Calculated properties

Compound, Space group, Functional, Remark, Electron effective mass [electron masses]
monoclinic PdTeO4, C2/c, PBEsol, -, 2.42
KHBr2, P63/mmc, rMGGAC, -, 0.47
monoclinic Sc4Se3STe2, C2, r2SCAN, -, 0.62
rhombohedral SnGeSSe, R3m, WC+SOC, doubtful: the gap is so narrow that the bands may be inverted, 0.20
Ga3Al3TeSe2S3, P31m, r2SCAN+D3(BJ), -, 0.53
Fr2KTl3Cl6, Amm2, r2SCAN+rVV10, doubtful: this method may have relaxed the cell to another structure than the given one, 0.67
trigonal Mg2CaP2, P-3m1, MGGAC, -, 0.44
rhombohedral TaTlF6, R-3, rev-vdW-DF2, -, 1.84
rhombohedral AgNaN2O6, R-3, PBEsol+D3(BJ), -, 2.31
cubic Ba3GeO5, P-43m, rVV10, -, 0.39
orthorhombic Sr3BaH4N4, Imm2, r2SCAN, -, 0.34
orthorhombic InNaCs2Br3Cl3, Fmm2, r2SCAN, -, 0.41
monoclinic PtLi2K2O4, C2/m, PBEsol, -, 4.53
trigonal Zn5Hg3S7Se, P3m1, HLE16, -, 0.27
orthorhombic SbInO3, Pna21, SCAN+rVV10, -, 1.33
CaAl2TiO6, R3, AM05, doubtful, 3.15